formula, case, functional, remark, result
aminated (001)-oriented monoclinic HfO2 with surface densities of 3.8 nm⁻² for bridging NH2 and 3.8 nm⁻² for bridging OH, "F atom (bonded to B; accepting an H bond from N, accepting an H bond from O) of intact adsorbed BF3, coverage 0.95 per nm²", r²SCAN+rVV10, "the surface is metastable, as it has a lower form", r(F-B) 1.42 Å; H-to-acceptor distance in the hydrogen bond received from oxygen 1.67 Å; H-to-acceptor distance in the hydrogen bond received from nitrogen 2.08 Å; height above the topmost non-hydrogen atom of the adsorbate-free surface 1.4 Å
bare Cu(110) slab, "surface Cu atom (bonded to H and 7 Cu; level with the adsorbate-free surface's top heavy atom; one of 2 alike) beside the adsorbed product of the step H2O → OH* + H* (H2O dissociates at a bond to H), coverage 0.93 per nm²", r²SCAN ΔSCF on r²SCAN+rVV10 geometries, the product may have lower forms, "Cu 2p3/2 core-level binding energy (CLBE, Fermi-level reference, aligned to one measured peak) 932.58 eV; binding energy offset of the copper 2p3/2 photoemission peak from the substrate's own peak -0.23 eV; initial-state contribution to the Cu 2p3/2 core-level shift relative to the substrate peak -0.33 eV; core-hole screening contribution to the Cu 2p3/2 BE shift relative to the substrate signal 0.10 eV"
reactant complex of the gas-phase protolysis MoH2(EtCp)2 + HCl → MoH(EtCp)2Cl + H2, singlet, PBE0-D3(BJ)//ωB97X-D3(BJ), not checked against measurements, enthalpy change from the free reactants at 298 K -40.9 kJ mol⁻¹
rutile O2Ti, "Cu dopant on a Ti site (CuTi), net spin 2 μB at charge -1 and 1 μB at charge -2", HSE, "depends on the cell's size; such barriers missed their lab check, and real ones can be far lower", "Eb (Marcus), electron capture, q = -1 0.85 eV"